m-HfO₂, complex formed by the F interstitial and N incorporated on the O sublattice, charge -1, spin 1/2, on the O site with 3 Hf at a mean 2.08 Å, about C1 symmetry, nucleus: Hf with 6 O at 2.07 to 2.31 Å, 1 N at 2.10 Å and 1 F at 2.25 Å, 2.1 Å from the atom with the most spin
functional: PBEsol on HSE06 geometries
remark: this charge is never the stable one
Voronoi spin population of the atom: 0.008 electrons

Si, B–vacancy pair, charge -1, spin 1, about C3v symmetry, nucleus: Si with 3 Si at 2.36 to 2.37 Å, with the most spin, mean of 3 alike
functional: DFT-HSE06
Voronoi spin population of the atom: 0.392 electrons
l = 0 projected spin population in the atom's PAW sphere: 0.054 electrons
l = 1 component of the spin population in the atom's PAW sphere: 0.118 electrons
Nd↑ − Nd↓ in the atom's PAW sphere: 0.001 electrons